Computed values

| compound | symmetry | theory | K_0 [GPa] |
|---|---|---|---|
| iridium gallium silicide IrGaSi6 | R-3m | DFT (r2SCAN) | 106 |
| Cd2ZnBe7Te10 | C2 | r2SCAN+rVV10 | 56 |
| CdI2-type ZrSe2 | - | r2SCAN+rVV10 | 34 |
| lead bismuth selenide PbBi2Se4 | R-3m | r2SCAN+rVV10 | 37 |
| SbOF | P212121 | r2SCAN+D4 | 18 |
| Pb3(AsO4)2 | P21/c | DFT (r2SCAN) | 48 |
| Ti2V2O9 | C2/c | DFT (r2SCAN) | 155 |
| Cs2Co2PtTe6 | P21/c | DFT (r2SCAN) | 34 |
| lithium scandium oxide LiSc3O3 | Pm-3m | DFT (r2SCAN) | 138 |
| HeB12 | R-3m | DFT (r2SCAN) | 210 |
| Ba3Sc2Ir2O12 | Pn-3m | DFT (r2SCAN) | 156 |
| In3Rh4Sb3Te6 | R3 | r2SCAN+rVV10 | 84 |